DFT results

ZnC4H2O4·2H2O (Cc) by r2SCAN+rVV10 → bulk elastic modulus 31 GPa
1T-PdS2 (P-3m1) by r2SCAN meta-GGA → bulk elastic modulus 31 GPa
Ru3Al2Si4 (Cmcm) by r2SCAN meta-GGA → bulk elastic modulus 201 GPa
Ni1 Sn1 Y1 (Pnma) by r2SCAN meta-GGA → bulk elastic modulus 97 GPa
Mo1 O4 Zr1 (P2/c) by r2SCAN+U → bulk elastic modulus 210 GPa
BaIr2Sn2 (P4/nmm) by r2SCAN+rVV10 → bulk elastic modulus 111 GPa
B1 Cu1 S1 Se1 (I212121) by r2SCAN meta-GGA → bulk elastic modulus 109 GPa
Ag8 Sr3 (Immm) by r2SCAN meta-GGA → bulk elastic modulus 47 GPa
inverse spinel FeGa2O4 (Imma) by r2SCAN+U+rVV10 → bulk elastic modulus 206 GPa
Cl9 Cs3 Mo2 (P63/mmc) by r2SCAN+U+rVV10 → bulk elastic modulus 16 GPa
Y5P4S (I4/mmm) by r2SCAN+rVV10 → bulk elastic modulus 94 GPa
Al1 Ge1 Mn1 (Imm2) by r2SCAN meta-GGA → bulk elastic modulus 82 GPa